Li4SrN2 in R-3m | HSE06 | calculated least direct gap 2.81 eV
K2Hg3Ge2Te8 in C2 | r2SCAN+rVV10 | formation energy -0.38 eV/atom
BaSrO2 in P4/mmm | r²SCAN | calculated least direct gap 2.46 eV
ZrMoP in P-62m | GGA-PBE | formation energy -1.01 eV/atom
sodium orthostannate in P-421c | r²SCAN | density 3.70 g/cm³ | energy above competing phases 60 meV/atom | cohesive energy 3.78 eV/atom
LiNi2AlO4 in I4/mmm | r2SCAN+U | magnetic moment 0.00 μB/atom
In2Al3F15 in P-6m2 | r²SCAN | density 2.72 g/cm³ | energy above competing phases 92 meV/atom | cohesive energy 4.79 eV/atom
SrLaMgReO6 in P21 | r²SCAN | density 7.13 g/cm³ | energy above competing phases 33 meV/atom | cohesive energy 6.05 eV/atom | states at Fermi level 0.05 per eV per atom
Ba2MnV2O7 in P-421m | r²SCAN | density 4.50 g/cm³ | energy above competing phases 94 meV/atom | cohesive energy 5.81 eV/atom
cubic ZrO2 in Fm-3m | GGA-PBE | shear modulus 104 GPa | Young's modulus 272 GPa [expt.: Young's modulus 200 GPa (cubic, ceramic, 293 K); ZrO2 (phase not stated): shear modulus 95 GPa (ceramic, 298 K, dense, CaO-stabilised)]
Ni3Pt in P63/mmc | r²SCAN | density 12.90 g/cm³ | energy above competing phases 33 meV/atom | cohesive energy 4.97 eV/atom | states at Fermi level 0.91 per eV per atom
NiVOF5 in P-1 | r2SCAN+U+rVV10 | largest atomic moment 1.72 μB | magnetisation 0.00 T | lead of parallel spins over the best other order -4 meV per magnetic atom